{"formula": "alpha-CaF2", "case": "W in an interstitial position (W(i))", "xc": "DD-RSH-CAM", "remark": "a lower state may be missing; the guest may have taken a host atom's site; spin-orbit coupling matters here, and is left out; less sure for a partly filled d or f shell; the carriers may be the host's own; a charge may not be stable; the host's gap may be too wide; this method missed its lab check", "(+5/+4) CTL above the VBM [eV]": 4.00, "(+5/+4) CTL below the CBM [eV]": 9.34}
{"formula": "c-In2O3", "case": "Ru in an interstitial position (Ru(i))", "xc": "HSE06 + a hydrogenic model with r2SCAN's band mass", "remark": "a lower state may be missing; less sure for a partly filled d or f shell; the host's gap may be too narrow; this method missed its lab check", "(+2/+1) CTL above the VBM [eV]": 2.51, "(+2/+1) CTL below the CBM [eV]": 0.10, "(+1/0) CTL above the VBM [eV]": 2.58, "(+1/0) CTL below the CBM [eV]": 0.03}
{"formula": "cubic Y2O3", "sg": "Ia-3", "case": "Pb on Y's site, on the 8a site with 6 O neighbours at a mean 2.28 Å", "xc": "G0W0@r2SCAN + r2SCAN relaxation energies", "remark": "spin-orbit coupling matters here, and is left out; the host's gap may be too narrow; not converged with the cell's size; not checked against measurements", "(+1/−1) CTL above the VBM [eV]": 2.73}
{"formula": "trigonal YOF", "case": "Zr at the Y position (Zr(Y))", "xc": "DD-RSH-CAM", "remark": "less sure for a partly filled d or f shell; the host's gap may be too wide; this method missed its lab check", "(+1/0) CTL above the VBM [eV]": 6.77, "(+1/0) CTL below the CBM [eV]": 1.76}
{"formula": "Pd adsorbed on free-standing monolayer 1T-HfS2", "xc": "r2SCAN+rVV10 + SOC", "remark": "such values missed their lab check", "(+1/0) CTL above the VBM [eV]": -0.05, "(+1/0) CTL below the CBM [eV]": 1.61, "ε(+1/0) − E_vac [eV]": -6.69}
{"formula": "wurtzite AlN", "sg": "P63mc", "case": "Zr on Al's site, net spin 0 μB at charge +1 and 1 μB at charge 0", "xc": "r2SCAN meta-GGA", "remark": "this method missed its lab check", "(+1/0) CTL above the VBM [eV]": 4.07, "(+1/0) CTL below the CBM [eV]": 0.84}
{"formula": "ordered Ga0.125Al0.875N", "sg": "Cm", "case": "P at the N position (P(N)), ordered alloy structure, 2a position with a local environment of 3 Al and 1 Ga, site–neighbour distances averaging 1.91 Å", "xc": "HSE06 hybrid DFT", "remark": "the host's gap may be too narrow", "(+1/0) CTL above the VBM [eV]": 0.87, "(+1/0) CTL below the CBM [eV]": 4.36}
{"formula": "B-Ta2O5", "sg": "C2/c", "case": "Mg on Ta's site", "xc": "G0W0@r2SCAN + r2SCAN relaxation energies", "remark": "the host's gap is unsure; the carriers probably lie mostly on the host's atoms; not converged with the cell's size; not checked against measurements", "(+1/0) CTL above the VBM [eV]": 1.63}
{"formula": "2H-MoS2", "sg": "P63/mmc", "case": "Fe at the Mo position (Fe(Mo))", "xc": "DD-RSH-CAM", "remark": "less sure for a partly filled d or f shell; this method missed its lab check", "(0/−1) CTL above the VBM [eV]": 0.48, "(0/−1) CTL below the CBM [eV]": 0.98, "(−1/−2) CTL above the VBM [eV]": 1.03, "(−1/−2) CTL below the CBM [eV]": 0.44}
{"formula": "zinc blende Si0.5Ge0.5", "case": "Cd at the Si position (Cd(Si)), atomically ordered alloy, net magnetization 1 μB/cell (q = -1), 0 μB/cell (q = -2)", "xc": "r2SCAN meta-GGA", "remark": "less sure for a partly filled level; this method missed its lab check", "(−1/−2) CTL above the VBM [eV]": 0.42, "(−1/−2) CTL below the CBM [eV]": 0.35}
{"formula": "monoclinic HfO2", "sg": "P21/c", "case": "Au at the Hf position (Au(Hf)), spin-polarized, total moment 1 μB at charge state 0 and 0 μB at charge state -1", "xc": "DD-r2SCAN", "remark": "one charge is never the lowest (negative U)", "(0/−1) CTL above the VBM [eV]": 1.63, "(0/−1) CTL below the CBM [eV]": 4.95}
{"formula": "cadmoselite (CdSe)", "case": "Ag at the Cd position (Ag(Cd))", "xc": "HSE06 hybrid DFT", "remark": "spin-orbit coupling matters here, and is left out; less sure for a partly filled d or f shell", "(0/−1) CTL above the VBM [eV]": 0.39, "(0/−1) CTL below the CBM [eV]": 1.20}
{"formula": "beta-Si3N4", "sg": "P63/m", "case": "Ti on Si's site", "xc": "DD-RSH-CAM", "remark": "less sure for a partly filled d or f shell; this method missed its lab check", "(0/−1) CTL above the VBM [eV]": 3.99, "(0/−1) CTL below the CBM [eV]": 2.89}
{"formula": "4H-SiC", "case": "B–vacancy complex (B(Si)–V(Si)), both defect sites at hexagonal (h) Si positions, net magnetization 3 μB in charge state -2 and 2 μB in charge state -3, with charge state -3 in a metastable structure", "xc": "HSE06 hybrid DFT", "remark": "the spin is unsure; the pair isn't bound at some charges", "(−2/−3) CTL above the VBM [eV]": 2.72, "(−2/−3) CTL below the CBM [eV]": 0.42}
{"formula": "quartz (SiO2)", "sg": "P3221", "case": "vacancy–vacancy complex (V(O)–V(Si)), overall spin moment 0 μB when the defect charge is +2, 1 μB when it is +1, metastable arrangement when it is +2", "xc": "DD-r2SCAN", "remark": "a lower electronic state was found; it has rearranged away from the named sites; one charge is never the lowest (negative U); an unsure charge correction", "(+2/+1) CTL above the VBM [eV]": 2.76, "(+2/+1) CTL below the CBM [eV]": 7.82}
{"formula": "wurtzite ZnO", "sg": "P63mc", "case": "Cu on Zn's site next to a vacancy of Zn, in its lowest form at each charge", "xc": "DD-r2SCAN", "remark": "not checked against measurements", "(−1/−2) CTL above the VBM [eV]": 1.59, "∂(ε(-1/-2) − E_VBM)/∂P [meV/GPa]": 8, "d[EC − ε(-1/-2)]/dP [meV/GPa]": 8}